Simulation summary

WMoS2Se2 (space group P-6m2), +3% biaxial strain in the (0001) plane
functional: PBE+D3(BJ)
cell volume per atom: 19.4 Å³ per atom

ordered Sn0.25Ge0.75Te (space group Cm)
functional: r²SCAN
calculated smallest valence-to-conduction band gap at the same k-point: 0.273 eV

Cd4S2SeTe (space group P3m1)
functional: GGA-PBE
shear modulus (VRH average): 14.25 GPa
aggregate Young's modulus Y (VRH): 38.67 GPa
elastic constant C11: 64.84 GPa
elastic constant C12: 37.42 GPa
elastic constant C13: 31.82 GPa
elastic constant C33: 74.31 GPa

IrAuRuAl (space group Pmmm), at 9 GPa
functional: MACE-MPA-0 (machine-learned potential)
cell volume per atom: 14.4 Å³ per atom